r²SCAN gives tetragonal La2Pd3P4 (P-4m2) a mass density of 7.01 g/cm^3, a signed distance to the hull of all other phases (positive above) of 10 meV atom⁻¹, an atomization energy per atom of 4.88 eV/atom and a density of states at the Fermi energy of 0.34 per eV per atom.

r²SCAN gives rock-salt CaTe (Fm-3m) a mass density of 4.29 g/cm^3, a signed distance to the hull of all other phases (positive above) of -1006 meV atom⁻¹ and an atomization energy per atom of 4.10 eV/atom. In experiments on CaTe (Fm-3m), the density is 4.33 g/cm³ (B1) and the cohesive energy is 662 kJ/mol (heats of formation).

r2SCAN+rVV10 predicts that orthorhombic CsLuCdTe3 (Cmcm) has a mass density of 6.13 g/cm^3, a signed distance to the hull of all other phases (positive above) of -14 meV atom⁻¹ and an atomization energy per atom of 3.59 eV/atom. Experiment gives CsLuCdTe3 (Cmcm) a density of 6.106 g/cm³ (orthorhombic, X-ray density).

r²SCAN gives hexagonal Sc4SbTe3 (P63/mmc) a mass density of 5.53 g/cm^3, a signed distance to the hull of all other phases (positive above) of -3 meV atom⁻¹, an atomization energy per atom of 4.49 eV/atom and a density of states at the Fermi energy of 0.49 per eV per atom.

r²SCAN gives tetragonal La2Co2O3Te2 (I4/mmm) a mass density of 6.76 g/cm^3, a signed distance to the hull of all other phases (positive above) of 136 meV atom⁻¹ and an atomization energy per atom of 5.37 eV/atom.

r²SCAN predicts that CaTi2O4-type magnesium aluminate has a mass density of 3.96 g/cm^3, a signed distance to the hull of all other phases (positive above) of 97 meV atom⁻¹ and an atomization energy per atom of 6.05 eV/atom. When MgAl2O4 (Fd-3m) is measured, the density is 3.6 g/cm³ and the cohesive energy is 6.101 eV per atom.

r2SCAN+U predicts that CaNiSi2O6 clinopyroxene has a mass density of 3.81 g/cm^3 and a signed distance to the hull of all other phases (positive above) of -15 meV atom⁻¹.

r2SCAN+rVV10 gives rhombohedral NaCeSe2 (R-3m) a mass density of 4.86 g/cm^3, a signed distance to the hull of all other phases (positive above) of -64 meV atom⁻¹ and an atomization energy per atom of 4.67 eV/atom.

r²SCAN gives wurtz-stannite Li2CdGeO4 a mass density of 4.70 g/cm^3, a signed distance to the hull of all other phases (positive above) of -23 meV atom⁻¹ and an atomization energy per atom of 4.37 eV/atom.

r²SCAN gives Cd2ZnS3 (Imm2) a mass density of 4.59 g/cm^3, a signed distance to the hull of all other phases (positive above) of 12 meV atom⁻¹ and an atomization energy per atom of 2.93 eV/atom.

r²SCAN predicts that YRu3B2 (P6/mmm) has a mass density of 8.76 g/cm^3, a signed distance to the hull of all other phases (positive above) of 9 meV atom⁻¹, an atomization energy per atom of 6.40 eV/atom and a density of states at the Fermi energy of 0.60 per eV per atom.

r²SCAN gives rhombohedral Li5Zr3S8 (R-3m) a mass density of 3.30 g/cm^3, a signed distance to the hull of all other phases (positive above) of 16 meV atom⁻¹, an atomization energy per atom of 4.76 eV/atom and a density of states at the Fermi energy of 0.28 per eV per atom.

r²SCAN gives hexagonal Sm3Lu (P63/mmc) a mass density of 7.80 g/cm^3 and a density of states at the Fermi energy of 1.22 per eV per atom.

r²SCAN gives trigonal Mg3Cr2S6 (P-31c) a mass density of 3.15 g/cm^3 and an atomization energy per atom of 4.05 eV/atom.

r²SCAN gives rhombohedral Sc3Ni8Ag (R3m) a mass density of 7.49 g/cm^3, a signed distance to the hull of all other phases (positive above) of -7 meV atom⁻¹, an atomization energy per atom of 4.74 eV/atom and a density of states at the Fermi energy of 0.72 per eV per atom.

r²SCAN gives monoclinic Bi5Cu2O12 (C2/m) a mass density of 8.91 g/cm^3, a signed distance to the hull of all other phases (positive above) of 84 meV atom⁻¹, an atomization energy per atom of 3.76 eV/atom and a density of states at the Fermi energy of 0.22 per eV per atom.